Simulation summary

Cu1 In2 Sn1 in P3m1 was studied in PBE, where its mass density equals 7.249 g/cm³, its mean nearest-neighbour (NN) spacing equals 2.878 Å, its a equals 3.460 Å, its c-axis length equals 9.101 Å and its ⟨d_NN⟩ (In site, 12-fold coordination) equals 3.319 Å.